Simulation summary

ordered Zr0.5Ti0.5O2 (#115), under 8 GPa pressure by mBJ (remark: doubtful) → direction-averaged hole mass m_h (harmonic mean) 1.415 m0
Hf1 O4 Sn1 (#109), under 15 GPa pressure by BLYP → direction-averaged hole mass m_h (harmonic mean) 1.777 m0
Ga2 In6 S3 Se5 (#6), (001) plane strained biaxially by -2.4% by PBE+D3(BJ) → direction-averaged hole mass m_h (harmonic mean) 0.280 m0, elastic strain energy 9.137 meV per atom, avg. in-plane stress (+ = tension) -2.299 GPa
BST 50/50 (#107), +5.4% shear deformation between [100] and [001] by DFT (PBEsol) (remark: doubtful: the cells may differ in a second way, such as a distortion that only some of them made, so their differences needn't come from the stated change) → direction-averaged hole mass m_h (harmonic mean) 1.216 m0, elastic strain energy 11.58 meV per atom, shear stress τ 5.801 GPa
Ba3 Hf2 O9 Sn1 (#164) by DFT (PBE) → direction-averaged hole mass m_h (harmonic mean) 1.131 m0
ScGaSi2O7 (C2) by DFT (PBEsol) → direction-averaged hole mass m_h (harmonic mean) 2.168 m0
Ba1 O6 Pb1 Sn2 (#123) by vdW-DF-C09 (remark: doubtful) → direction-averaged hole mass m_h (harmonic mean) 1.512 m0
Al1 O3 Y1 (#156) by DFT (PBE) → direction-averaged hole mass m_h (harmonic mean) 1.284 m0
Ge1 N4 O1 Se1 Si3 (#1), (100) plane strained biaxially by -1.5% by PBE+D3(BJ) (remark: doubtful) → direction-averaged hole mass m_h (harmonic mean) 2.969 m0
O9 Sn1 Sr3 Ti2 (#65) by PBE+U → direction-averaged hole mass m_h (harmonic mean) 1.176 m0
SrBaF4 (P4/mmm) by DFT (r2SCAN) (remark: doubtful) → direction-averaged hole mass m_h (harmonic mean) 2.886 m0
ordered AlTe0.5Se0.5 (#160) by optB88-vdW → direction-averaged hole mass m_h (harmonic mean) 0.350 m0
Ba1 O6 Sr1 Zr2 (#38), +0.75% [010] uniaxial strain by DFT (PBEsol) → direction-averaged hole mass m_h (harmonic mean) 1.248 m0, elastic strain energy 0.508 meV per atom, uniaxial stress (tension positive) 1.670 GPa
Rb2Cu2SeTe (P4mm) by DFT (PBEsol) (remark: doubtful) → direction-averaged hole mass m_h (harmonic mean) 0.572 m0
Ge2HfTiO6 (Fm-3m) by DFT-LDA (remark: doubtful) → direction-averaged hole mass m_h (harmonic mean) 1.514 m0
Cu1 F4 P1 (#166) by TPSS (remark: doubtful) → direction-averaged hole mass m_h (harmonic mean) 2.172 m0
Al5P2As2Sb (I-4m2) by DFT-LDA (remark: doubtful) → direction-averaged hole mass m_h (harmonic mean) 0.391 m0
Lu1 O7 Si2 Y1 (#5), +0.8% [001] uniaxial strain by TPSS → direction-averaged hole mass m_h (harmonic mean) 2.542 m0, elastic strain energy -0.236 meV per atom, uniaxial stress (tension positive) 0.999 GPa
Ge4SSe3 (Cc) by r2SCAN+rVV10 → direction-averaged hole mass m_h (harmonic mean) 1.327 m0, energy relative to the Pm ordering -0.408 meV per atom
ordered Cd0.25Zn0.75O (#38), (001) plane strained biaxially by +1% by DFT (PBE) (remark: doubtful: the gap is so narrow that the bands may be inverted) → direction-averaged hole mass m_h (harmonic mean) 0.188 m0
Al2 Nb1 O8 Sb1 (#8) by r2SCAN+D3(BJ) (remark: doubtful) → direction-averaged hole mass m_h (harmonic mean) 3.725 m0
ordered Hf0.5Zr0.5O2 (#7) by DFT-LDA → direction-averaged hole mass m_h (harmonic mean) 1.775 m0
LaScSi2O7 (C2), +2.4% biaxial strain in the (010) plane by DFT (r2SCAN) → direction-averaged hole mass m_h (harmonic mean) 2.364 m0, elastic strain energy 10.98 meV per atom, avg. in-plane stress (+ = tension) 5.890 GPa
Al8Te3Se3S2 (Pm) by rSCAN → direction-averaged hole mass m_h (harmonic mean) 0.337 m0
cubic perovskite strontium hafnium oxide by DFT-LDA (remark: doubtful) → direction-averaged hole mass m_h (harmonic mean) 1.276 m0
bismuth oxysulphide (#139) by GLLB-SC → direction-averaged hole mass m_h (harmonic mean) 0.770 m0
Cd2 Mg1 S5 Zn2 (#160), under 6 GPa pressure by DFT (PBE) → direction-averaged hole mass m_h (harmonic mean) 0.490 m0
Al1 Ga4 In3 P8 (#6) by DFT (PBE) → direction-averaged hole mass m_h (harmonic mean) 0.187 m0
Ge1 Hf1 O4 (#11), +3% [100] uniaxial strain by DFT (PBE) (remark: doubtful) → direction-averaged hole mass m_h (harmonic mean) 3.008 m0
ordered Ga0.75Al0.25As (#8), +4.5% [001] uniaxial strain by DFT (PBEsol) → direction-averaged hole mass m_h (harmonic mean) 0.455 m0, uniaxial stress (tension positive) 4.056 GPa
As1 H3 Mg3 (#221) by GLLB-SC → direction-averaged hole mass m_h (harmonic mean) 0.756 m0
Bi1 In1 Sb4 Se6 Te3, isolated sheet by r2SCAN+D4 → direction-averaged hole mass m_h (harmonic mean) 0.527 m0